1. Rb3Mo2Br9 [R3m]: r²SCAN+U+rVV10 maximum local magnetic moment 2.22 μ_B, magnetization 0.00 T, ferromagnetic stabilization energy relative to the lowest competing magnetic order -38 meV per magnetic atom